| Formula | System | Theory | Remark | ¹⁷O quadrupole coupling constant (C_Q) [MHz] |
|---|---|---|---|---|
| a-InGaZnO4 obtained at a quenching rate of 270 K ps⁻¹ | O atom (bonded to 3 Ga; 3.73 Å from the defect) at interstitial H (charge +1; as a hydroxyl; nearest metals Ga at 2.5 Å, Ga at 2.6 Å, Ga at 2.7 Å, In at 2.8 Å and Zn at 2.8 Å) | HSE06 on r²SCAN geometries | such values missed their lab check; a learned potential made the glass | 5.76 |